formula & space group & method & result \\
\hline
Ni$_4$PdPt & C2/m & r2SCAN & log-log slope of magnetic moment versus volume 0.54; incompressibility K 211 GPa \\
KLaHg$_2$Cl$_8$ & P$\bar{1}$ & r2SCAN+rVV10 & ⟨q$_{Bader}$⟩(K) 0.86 e; ⟨q$_{Bader}$⟩(La) 2.12 e; ⟨q$_{Bader}$⟩(Hg) 0.95 e; ⟨q$_{Bader}$⟩(Cl) -0.61 e \\
MnAlCrO$_4$ & Imma & r2SCAN+U & ratio of bulk to shear moduli (K/G) 2.40; longitudinal wave velocity 8.10 km/s; transverse wave speed c$_T$ 4.19 km/s; average sound velocity 4.69 km/s; Debye temperature T$_D$ 642 K; minimum lattice thermal conductivity 1.9 W m⁻¹ K⁻¹ \\
LuGa & Cmcm & r2SCAN & T$_{Curie}$ 56 K; mean-field estimate of the ordering temperature 61 K; θ$_{CW}$ 61 K; energy width of the spin-wave spectrum 195 meV \\
trigonal Nb$_{2}$UCsO$_{8}$ & P$\bar{3}$m1 & HSE06 & theoretical minimum direct energy gap 3.76 eV \\
YAu2Si & Pnma & r2SCAN & occupation n_4d per Y atom 2.2; barycentre of the filled part of the Y 4d band referenced to the Fermi energy -3.05 eV; occupation n_5d per Au atom 9.6; barycentre of the filled part of the Au 5d band referenced to the Fermi energy -5.29 eV; occupation n_3p per Si atom 3.2; barycentre of the filled part of the Si 3p band referenced to the Fermi energy -3.66 eV \\
Ca$_2$MnAl$_2$Si$_3$O$_{12}$(OH) & P2$_1$/m & r2SCAN+U & formation energy from the elements -3.06 eV per atom \\
Cu2GeTe3 & Imm2 & r2SCAN+rVV10 & average QTAIM atomic volume of Cu 16.7 Å3; average QTAIM atomic volume of Ge 21.4 Å3; average QTAIM atomic volume of Te 34.5 Å3 \\
Sr$_3$NbN$_3$ & P6$_3$/m & r2SCAN & effective mass of holes in the a–b plane 38 m_0; c-axis hole effective mass 0.45 m_0 \\
Ac3Ga5SiO14 & P3 & r2SCAN & hull distance 0.0 meV atom⁻¹; cohesion energy 5.82 eV per atom; crystal density 6.90 g/cc; formation energy per atom including spin-orbit coupling -2.810 eV per atom \\
HfCo$_4$Ag & F$\bar{4}$3m & r2SCAN & crystal density 10.9 g/cc \\
La$_3$Co$_4$Sn$_{13}$ & Pm$\bar{3}$n & r2SCAN & real part ε$_1$ of the complex permittivity for 633 nm light 3.8; imaginary part of the dielectric function at 633 nm 33 \\
LaAs$_3$O$_9$ & Cmcm & HSE06 & theoretical E$_g$ 2.95 eV \\
monoclinic UPb$_{2}$Rb$_{3}$Se$_{6}$ & C2/m & r2SCAN+rVV10 & hull distance 0.0 meV atom⁻¹; cohesion energy 3.83 eV per atom; crystal density 5.96 g/cc; formation energy per atom including spin-orbit coupling -1.227 eV per atom \\
CH3KN2O & Pbca & r2SCAN+rVV10 & hull distance 31 meV atom⁻¹; cohesion energy 4.25 eV per atom; crystal density 1.95 g/cc \\
CrRuIr2 & Pmm2 & r2SCAN & plasma frequency 5.29 eV; √⟨v_F²⟩ 5.14 ×10⁵ m/s; ρ·λ 9.57 ×10⁻¹⁶ Ω m²; smallest intraband plasma frequency 4.29 eV; ω$_p$,max 5.80 eV; resistivity scaling figure of merit ρλ for the best axis 8.17 ×10⁻¹⁶ Ω m² \\